Computed values

formula & symmetry & case & functional & mean outward shift of the defect site's first shell of neighbours [Å] & largest shift of a host atom [Å] \\
\hline
InGaPAs & P-4m2 & neutral As-on-P antisite (next to 4 Ga), 32-atom cell & DFT-HSE06 & 0.060 & 0.060 \\
triclinic Ga3In5Se5Te3 & No. 1 & neutral Se vacancy (V_Se) (site 1 of 5), 32-atom simulation cell & r2SCAN+D3(BJ) & -0.166 & 0.589 \\